DFT results

Q: What does DFT-r2SCAN give for a Zn atom (bonded to 4 O; to 3 O without the defect; 2.74 Å from the defect) at interstitial H (charge -1; as a hydroxyl; nearest metals Ga at 2.4 Å, Zn at 2.5 Å, Zn at 2.5 Å, Zn at 2.7 Å and Zn at 2.7 Å) in amorphous gallium-zinc oxide (1:2 Ga:Zn) (remark: such values missed their lab check; a learned potential made the glass; metals trap two of the electrons, and in HSE06 such forms are almost never as stable as charge +1; includes a lasting rearrangement of the glass)?
A: The ⁶⁷Zn quadrupolar coupling constant C_Q is 30.7 MHz and the electric field gradient asymmetry parameter is 0.61.

Q: What does DFT-r2SCAN give for the V_Se–N_Se pair in 2H-tungsten(IV) selenide (2H polytype, at the measured lattice, charge +1, C3v symmetry, atom: the defect's N, with 3 W as neighbours)?
A: The on-site force constant along the stiffest axis (all other atoms fixed) is 25.9 eV/Å², the self-force constant along the middle principal axis with the rest of the lattice frozen is 25.6 eV/Å² and the smallest eigenvalue of the on-site force-constant matrix with all other atoms held fixed is 8.49 eV/Å².